Calculated properties

According to HSE06 on r2SCAN geometries, a Ga atom (bonded to 4 O; 3.74 Å from the defect) at interstitial H (charge -1; as a hydroxyl; nearest metals In at 2.6 Å, In at 2.7 Å, In at 2.9 Å, Ga at 3.1 Å and In at 3.3 Å) in amorphous InGaZnO4 of low density (5.53 g/cm³) (remark: such values missed their lab check; a learned potential made the glass; metals trap two of the electrons, and in HSE06 such forms are almost never as stable as charge +1) has a ⁷¹Ga quadrupole coupling C_Q (eQV_zz/h) of -24.1 MHz.